Calculated properties

Formula & Symmetry & Case & Method & CBM effective mass [m0] \\
\hline
Mg2Pb3S3Se2 & Imm2 & +2% biaxial strain in the (001) plane, other dimensions held & r2SCAN & 0.29 \\